1. rock-salt InN: PET-OMAD-S (machine-learned potential) Θ$_D$ (elastic) 487.1 K; vs lab value: InN (wurtzite, P63mc): Debye temperature = 660 K (calorimetric, calorimetry)
2. B2 MgAg (Pm-3m): PBEsol Θ$_D$ (elastic) 285.5 K
3. LuNbO$_4$ (No. 141): PBEsol Θ$_D$ (elastic) 318.5 K
4. GeSi (No. 4): GFN1-xTB (tight binding) Θ$_D$ (elastic) 372.1 K